DFT results

Compound	Symmetry	System	Functional	Result
La₂Ni₂O₅	C2/c, no. 15	P = 2 GPa	r²SCAN	largest La–ligand distance in the first coordination shell 2.998 Å; volume change -1.433 %
La₂NiSb	Pnma, no. 62	uniaxial strain ∥ [001]: -2%	r²SCAN	largest La–ligand distance in the first coordination shell 3.008 Å; mean ε_trans 0.580 %